Q: What does r²SCAN give for the (111) surface plane of cubic LiMg3Pb2 (space group Pn-3m, No. 224)?
A: The WF is 4.0 eV.

Q: What does r2SCANh, of the electrons alone, at long wavelengths give for Li3B3As2O9 (space group P21/c)?
A: The optical birefringence is 0.186 and the RI is 1.759.

Task: estimate the r²SCAN result for the (111) surface plane of cubic Rb2LiTbCl6 (space group Fm-3m, No. 225) (remark: 4f levels left out).
Answer: ionization energy 6.7 eV

Task: estimate the r²SCAN result for orthorhombic Sc4S3 (space group Cmmm, No. 65).
Answer: phonon-limited resistivity at 300 K along the most conductive direction (r2SCAN, with any spin-orbit correction) 37.34 μΩ-cm